Simulation summary

HSE run on TlSnSbBr6 in #149, using the TlGeSbBr6 cell parameters finished: calculated VBM–CBM gap = 2.5 eV